Calculated properties

1. Au2HfTe3 (P21/m): r2SCAN+rVV10 gold 5d density of states at the Fermi energy per eV per gold atom 0.029, hafnium 5d density of states at the Fermi energy per eV per hafnium atom 0.28, tellurium 5s density of states at the Fermi energy per eV per tellurium atom 0.004, tellurium 5p density of states at the Fermi energy per eV per tellurium atom 0.091
2. double perovskite Sr2GdNbO6: DFT-r2SCAN electron effective mass along b 0.78 m_0, m_e* at 3° from a 0.91 m_0, m_e* at 3° from the ab-plane normal 1.1 m_0
3. trigonal TiNb3Cr8 (P3m1): DFT-r2SCAN enthalpy of formation 0.14 eV per atom
4. La6TeSe2S3 (C2/m): r2SCAN+rVV10 450 nm reflectance 16 %, 550 nm reflectance 18 %, 633 nm reflectance 49 %, 650 nm reflectance 55 %